{"compound": "K2TeO3", "space_group": "P-3", "method": "r2SCAN", "mean phonon frequency (K) [cm-1]": 126, "mean phonon frequency (Te) [cm-1]": 171, "mean phonon frequency (O) [cm-1]": 362}
{"compound": "Rb₂O₂H₂SeCl₄", "space_group": "#36", "method": "r2SCAN", "mean phonon frequency (Rb) [cm-1]": 65, "mean phonon frequency (O) [cm-1]": 366, "mean phonon frequency (H) [cm-1]": 1598, "mean phonon frequency (Se) [cm-1]": 195, "mean phonon frequency (Cl) [cm-1]": 132}
{"compound": "Ag₃NbS₄", "space_group": "#215", "method": "r2SCAN+rVV10", "mean phonon frequency (Ag) [cm-1]": 84, "mean phonon frequency (Nb) [cm-1]": 220, "mean phonon frequency (S) [cm-1]": 261}
{"compound": "Cu3AsSe2S2", "space_group": "C2", "method": "r2SCAN", "mean phonon frequency (Cu) [cm-1]": 123, "mean phonon frequency (As) [cm-1]": 178, "mean phonon frequency (Se) [cm-1]": 148, "mean phonon frequency (S) [cm-1]": 251}
{"compound": "PtS₂O₆F₂", "space_group": "#147", "method": "r2SCAN+rVV10", "mean phonon frequency (Pt) [cm-1]": 104, "mean phonon frequency (S) [cm-1]": 673, "mean phonon frequency (O) [cm-1]": 508, "mean phonon frequency (F) [cm-1]": 351}
{"compound": "BaY₂GeN₄", "space_group": "#63", "method": "r2SCAN", "mean phonon frequency (Ba) [cm-1]": 103, "mean phonon frequency (Y) [cm-1]": 186, "mean phonon frequency (Ge) [cm-1]": 258, "mean phonon frequency (N) [cm-1]": 433}
{"compound": "Ba₃Sc₄O₉", "space_group": "#148", "method": "r2SCAN", "mean phonon frequency (Ba) [cm-1]": 102, "mean phonon frequency (Sc) [cm-1]": 297, "mean phonon frequency (O) [cm-1]": 366}
{"compound": "altaite (lead telluride)", "method": "r2SCAN+rVV10", "mean phonon frequency (Pb) [cm-1]": 54, "mean phonon frequency (Te) [cm-1]": 84}